At the HSE06 on r²SCAN geometries level, an H atom (neighbours Zn at 1.74 Å (which has 4 O); nearest O at 2.22 and 2.39 Å) with the most spin in its sphere at interstitial H (charge 0; as H on metal; nearest metals Zn at 1.7 Å, Zn at 2.3 Å, Zn at 2.9 Å, Ga at 3.1 Å and In at 3.4 Å) in amorphous InGaZnO$_4$ with a low mass density of 5.24 g cm⁻³ (remark: a learned potential made the glass; this form is never the stable one in HSE06) shows an integrated s spin density within the atom's PAW sphere of 0.291 electrons.